(111) Cu3Au-type TiIr3 surface, t_film = 4.4 Å by DFT (LDA) (remark: doubtful: it includes the strain energy of another functional's geometry) => surface energy per unit area 2.83 J/m2
MgCu5 (space group R32) by DFT-r2SCAN => cell parameter a 4.505 Å, c-axis length 12.69 Å, ρ_calc 7.642 g/cm^3, average nearest-neighbor distance ⟨d_NN⟩ 2.551 Å, shortest interatomic distance d_min 2.519 Å
(100) ScRu2P2 surface (space group I4/mmm), t_film = 6.0 Å by HISS => electronic density of states near the Fermi level (within about 0.2 eV) 0.397 states/eV per atom
KCuTe (space group P-6m2) by DFT-r2SCAN => CBM effective mass 0.14 m_0
(100) SnZn2Sb2 surface (space group I4cm), t_film = 16.6 Å by optPBE-vdW => work function 4.96 eV
Mo7Ag (space group C2/m), neutral Mo antisite on the Ag site (Mo_{Ag}), 32-atom supercell, Ag-rich conditions by DFT-PBEsol => E_form -2.30 eV
BaPtMnGa (space group Cm) by DFT-HSE06 => computed band gap E_g 0.00 eV
(100) Al5AsSb4 surface (space group Imm2), t_film = 4.3 Å by HSE12s+SOC => computed E_g (direct) 2.043 eV
Sc3GaO6 (space group R-3), Pb incorporated on the Sc sublattice (Pb_{Sc}), 1/12 substitution by DFT (LDA) (remark: doubtful: it includes the strain energy of another functional's geometry) => substitutional energy 7.77 eV
(010) Cd2ZnS2Te surface (space group Imm2), t_film = 6.3 Å by SG4 => computed band gap E_g 1.04 eV
CrFeRh14 (space group P4/mmm), neutral Rh vacancy (site 5 of 5), 32-atom cell, from the pure elements by r2SCAN+rVV10 (remark: doubtful: it includes the strain energy of another functional's geometry) => E_form 2.25 eV
Rb2CuAuCl6 (space group I4/mmm) by PET-OMat-S (machine-learned potential) => average volume per atom 28.6 A^3/atom
Ni3InAl2, (110) film, about 8 Å thick (on the ordered crystal's own axes), with Si for the outermost Al by DFT-PBEsol => work function 4.83 eV
Ta3MoW2Al2 (space group I4mm) by DFT-PBEsol => electronic density of states near the Fermi level (within about 0.4 eV) 0.759 states/eV per atom, G_H 78.01 GPa, polycrystalline Young's modulus (Hill) 208.4 GPa, maximum zone-centre vibrational frequency of the computational cell 320.6 cm-1, excess enthalpy over a mechanical mixture of P4/mmm Ta2WAl and P4/mmm Mo2WAl 19.30 meV atom⁻¹, ν (Hill average) 0.336
Cu2SiS3 (space group Imm2) by DFT-PBEsol => minimum optical phonon frequency ω_min at the Γ point (imaginary modes negative) 69.54 cm-1
Y2Pt4NiGa3 (space group C222), Si incorporated on the Ga sublattice (Si_{Ga}) (8-fold site), 1/9 substitution by DFT-r2SCAN => substitutional energy -0.12 eV
(110) MnFeAl surface (space group I4mm), t_film = 9.4 Å by DFT-HSE06 => electronic density of states near the Fermi level (within about 0.2 eV) 0.242 states/eV per atom, spin polarisation near the Fermi level 27.47 %, maximum atom-resolved spin moment 3.598 μB
Cs2CdPbO4 (space group P2/m) by DFT-PBEsol => m_h* (harmonic average over directions) 1.224 m_0, G_H 33.85 GPa, polycrystalline Young's modulus (Hill) 88.93 GPa, maximum zone-centre vibrational frequency of the computational cell 446.4 cm-1, ν (Hill average) 0.314, polycrystalline longitudinal elastic wave velocity v_l 4.036 km/s
InSbSeTe2 (space group R-3m), sheet, 1L by HSEsol (remark: doubtful) => E_vac − E_CBM 4.80 eV
TiCu5In2 (space group P4/mmm), neutral Cu antisite on the In site (Cu_{In}) (14-fold site), 32-site supercell by DFT-r2SCAN => average outward relaxation of the first-neighbor shell around the defect -0.097 Å, maximum host-atom displacement Δr_max 0.164 Å
(010) VPd5 surface (space group Cmmm), t_film = 17.1 Å by DFT-HSE06 => electronic density of states near the Fermi level (within about 0.2 eV) 0.493 states/eV per atom, spin polarisation near the Fermi level 31.25 %, maximum atom-resolved spin moment 1.991 μB
Sn2Ge2Se3Te (space group Pm), Bi incorporated on the Te sublattice (Bi_{Te}) (3-fold site), 1/4 substitution by DFT-r2SCAN (remark: doubtful: it includes the strain energy of another functional's geometry) => substitutional energy 1.38 eV
TiTaNb2Co8 (space group P-4m2), neutral Nb vacancy (V_{Nb}), 24-site supercell by r2SCAN+rVV10 (remark: doubtful) => electronic density of states near the Fermi level (within about 0.4 eV) 1.087 states/eV per atom, spin polarisation near the Fermi level -19.01 %, M_tot per cell 22.42 μB, maximum atom-resolved spin moment 1.635 μB
bismuth oxytelluride (Bi2O2Te) (space group I4/mmm), Li incorporated on the Bi sublattice (Li_{Bi}), 1/10 substitution by SOGGA => electronic density of states near the Fermi level (within about 0.4 eV) 0.223 states/eV per atom
IrIn3 (space group P42/mnm), Ge substituting for In (8-fold site), 1 in 24 by r2SCAN+SOC => electronic density of states near the Fermi level (within about 0.4 eV) 0.319 states/eV per atom
La2AgSi (space group P2_1/m), neutral Ag vacancy (V_{Ag}), 32-site supercell, all Δμ = 0 relative to the elemental phases by TM (remark: doubtful: it includes the strain energy of another functional's geometry) => E_form 0.89 eV
(110) TiCo2Sn surface (space group P4/mmm), t_film = 4.3 Å by DFT-PBEsol => average nearest-neighbor distance ⟨d_NN⟩ 2.392 Å, extent of the slab's atomic coordinates along the surface normal 2.881 Å, shortest interatomic distance d_min 2.307 Å
NiRhF6 (space group R-3), Mg incorporated on the Ni sublattice (Mg_{Ni}), 1/4 substitution by DFT-r2SCAN => M_tot per cell 10 μB, maximum atom-resolved spin moment 1.804 μB
(10-10) Pt3Sn surface (space group P6_3/mmc), t_film = 9.8 Å by DFT (LDA) (remark: doubtful: it includes the strain energy of another functional's geometry) => surface energy per unit area 1.47 J/m2
InAl4PAs4 (space group Cm) by DFT-HSE06 => computed largest gap near E_F 1.975 eV, computed HOMO-LUMO energy gap ΔE_HL 1.975 eV
ScIrCoGa (space group F-43m), Nb substituting for Sc, 1 in 8 by DFT-PBEsol => substitutional energy 0.83 eV
Y2Sc3AlN6 (space group Pm), neutral Y vacancy (V_{Y}) (site 1 of 2), 24-site supercell, all Δμ = 0 relative to the elemental phases by PET-MAD-S 1.6 (machine-learned potential) => E_form 8.44 eV